Computed values

Formula, Symmetry, Case, observed, Theory, Calculated lowest direct bandgap [eV]
InScAl2O6, P21/c, "(001) surface, 7.7 Å film", -, PBE, 1.387
zinc-blende indium phosphide, F-43m, -, "band gap = 1.35 eV (sphalerite, at Γ)", PBE, 0.677
HfOS (hafnium oxysulfide), P2₁3, "(001) facet, 8.4 Å thick", -, LDA, 2.371
ilmenite-type MgSnO3, R-3, -, -, HSE06@PBE, 4.562